Simulation summary

According to r2SCAN+rVV10, K2NaGaH2F4 [I4/mmm] has a bulk modulus B of 46 GPa.
At the r2SCAN+U level, brannerite-type MnV2O6 shows a bulk modulus B of 80 GPa.